DD-RSH-CAM gives Sb on Te's site in rhombohedral Bi2Te3 (R-3m) (on the 6c site with 3 Bi + 2 Te neighbours at a mean 3.36 Å) (remark: this method missed its lab check) a q_max (stable charge states) of 0.00 e and a lowest thermodynamically stable charge state of -1 e.
r2SCAN with HSE06 band edges gives a substitutional Cr impurity at the Si site in zircon-type ZrSiO4 (remark: this method missed its lab check) a q_max (stable charge states) of 2 e and a lowest thermodynamically stable charge state of -2 e.
r2SCAN+rVV10 with HSE06 band edges gives a substitutional Ge impurity at the Al site in Al2SbAs (P-4m2) (an ordered alloy) (remark: a further charge may be stable; this method missed its lab check) a q_max (stable charge states) of 1 e and a lowest thermodynamically stable charge state of 0.00 e.
DFT-HSE06 predicts that a substitutional Fe impurity at the La site in hexagonal La2O3 (remark: a further charge may be stable; this method missed its lab check) has a q_max (stable charge states) of 3 e.
DD-RSH-CAM gives a substitutional Pb impurity at the Sc site in cubic Sc2O3 (on the 8a site with 6 O neighbours at a mean 2.12 Å) (remark: this method missed its lab check) a q_max (stable charge states) of 1 e and a lowest thermodynamically stable charge state of -1 e.
DD-RSH-CAM gives a substitutional Cd impurity at the Ti site in rhombohedral TiBaO3 (remark: a further charge may be stable) a q_max (stable charge states) of 0.00 e and a lowest thermodynamically stable charge state of -2 e.
DFT-HSE06 gives interstitial B in luzonite AlGa3As4 (an ordered alloy) (remark: a lower state may be missing; a further charge may be stable; this method missed its lab check) a q_max (stable charge states) of 1 e and a lowest thermodynamically stable charge state of -1 e.
DFT-HSE06 gives interstitial Li in paraguanajuatite (Bi2Se3) (remark: a lower state may be missing; this method missed its lab check) a q_max (stable charge states) of 1 e and a lowest thermodynamically stable charge state of 0.00 e.
DFT-HSE06 predicts that a substitutional Bi impurity at the S site in zinc blende ZnS (F-43m) (remark: not checked against measurements) has a q_max (stable charge states) of 2 e and a lowest thermodynamically stable charge state of -1 e.
DFT-HSE06 predicts that In on Zn's site in MgZnO2 (Pmc21) (an ordered alloy) (remark: a lower state may be missing; a further charge may be stable; this method missed its lab check) has a q_max (stable charge states) of 1 e and a lowest thermodynamically stable charge state of 0.00 e.
DD-RSH-CAM gives interstitial Au in ZnTe (F-43m) (remark: a lower state may be missing; this method missed its lab check) a q_max (stable charge states) of 1 e and a lowest thermodynamically stable charge state of -1 e.
r2SCAN with HSE06 band edges gives a substitutional Ta impurity at the La site in rhombohedral perovskite AlLaO3 (remark: a further charge may be stable) a q_max (stable charge states) of 2 e and a lowest thermodynamically stable charge state of -1 e.
r2SCAN with HSE06 band edges predicts that interstitial Cu in AlGa7As8 (F-43m) (an ordered alloy) (remark: a lower state may be missing; a charge may not be stable; a further charge may be stable) has a q_max (stable charge states) of 1 e.
DFT-HSE06 predicts that Gd on Nb's site in ferroelectric LiNbO3 (R3c) (remark: a further charge may be stable) has a q_max (stable charge states) of 4 e and a lowest thermodynamically stable charge state of -2 e.
DFT-HSE06 gives Re on Al's site in InAl3As4 (P-43m) (an ordered alloy) (remark: a charge may not be stable) a q_max (stable charge states) of 2 e.
DFT-HSE06 gives a substitutional Pt impurity at the Mg site in Al2MgO4 spinel (Fd-3m) a q_max (stable charge states) of 3 e and a lowest thermodynamically stable charge state of -2 e.
r2SCAN with HSE06 band edges predicts that interstitial Au in rhombohedral YOF (remark: a lower state may be missing; the carriers may be the host's own; a charge may not be stable; a further charge may be stable) has a q_max (stable charge states) of 4 e.
r2SCAN with HSE06 band edges predicts that a substitutional Ir impurity at the B site in Al7BN8 (Cm) (an ordered alloy) has a q_max (stable charge states) of 2 e.
DFT-HSE06 predicts that interstitial Ar in α-MoO3 (Pnma) (remark: a lower state may be missing; the carriers may be the host's own; a further charge may be stable; this method missed its lab check) has a q_max (stable charge states) of 2 e.
r2SCAN with HSE06 band edges gives a substitutional Si impurity at the As site in Al8SbAs7 (F-43m) (an ordered alloy, on the 4b site with 4 Al neighbours at a mean 2.48 Å) (remark: this method missed its lab check) a q_max (stable charge states) of 0.00 e and a lowest thermodynamically stable charge state of -1 e.
DFT-HSE06 predicts that interstitial Ag in tetragonal GeO2 (remark: a further charge may be stable; a lower state may be missing; this method missed its lab check) has a q_max (stable charge states) of 3 e and a lowest thermodynamically stable charge state of 0.00 e.
DFT-HSE06 predicts that a substitutional Au impurity at the Ge site in Ge4Se3S (P-1) (an ordered alloy, on the 2i site with 1 S + 2 Se neighbours at a mean 2.53 Å) (remark: a further charge may be stable) has a q_max (stable charge states) of 0.00 e.
DD-RSH-CAM gives a substitutional Ta impurity at the Al site in AlGaSb2 (P-4m2) (an ordered alloy) a q_max (stable charge states) of 1 e and a lowest thermodynamically stable charge state of 0.00 e.
r2SCAN with HSE06 band edges predicts that Se on O's site in cubic SrTiO3 (Pm-3m) (remark: a further charge may be stable) has a q_max (stable charge states) of 4 e and a lowest thermodynamically stable charge state of 0.00 e.
DD-RSH-CAM predicts that interstitial As in trigonal Te (remark: a lower state may be missing; a charge may not be stable; a further charge may be stable; this method missed its lab check) has a q_max (stable charge states) of 3 e.
r2SCAN with HSE06 band edges predicts that a substitutional Ni impurity at the Hf site in zircon-type HfSiO4 (remark: a further charge may be stable; this method missed its lab check) has a q_max (stable charge states) of 2 e and a lowest thermodynamically stable charge state of -3 e.
r2SCAN with HSE06 band edges gives interstitial Au in Al3InP4 (P-43m) (an ordered alloy) (remark: a lower state may be missing) a q_max (stable charge states) of 1 e and a lowest thermodynamically stable charge state of -1 e.
DD-RSH-CAM predicts that interstitial Cl in galena (PbS) (Fm-3m) (remark: a lower state may be missing; the guest may have taken a host atom's site; this method missed its lab check) has a q_max (stable charge states) of 1 e.
DD-RSH-CAM gives a substitutional Pd impurity at the Zn site in ordered inverse spinel SnZn2O4 (P4122) (on the 4a site with 6 O neighbours at a mean 2.13 Å) a q_max (stable charge states) of 2 e and a lowest thermodynamically stable charge state of 0.00 e.
r2SCAN with HSE06 band edges gives a substitutional Au impurity at the Li site in ferroelectric TaLiO3 (remark: a further charge may be stable) a q_max (stable charge states) of 4 e and a lowest thermodynamically stable charge state of 0.00 e.
r2SCAN with HSE06 band edges gives Co on Ti's site in Pb2ZrTiO6 (R3m) (remark: a further charge may be stable; this method missed its lab check) a q_max (stable charge states) of 4 e and a lowest thermodynamically stable charge state of -2 e.
r2SCAN with HSE06 band edges gives a substitutional Ag impurity at the Dy site in Dy2O3 (Ia-3) (on the 8a site with 6 O neighbours at a mean 2.28 Å) a q_max (stable charge states) of 2 e and a lowest thermodynamically stable charge state of -2 e.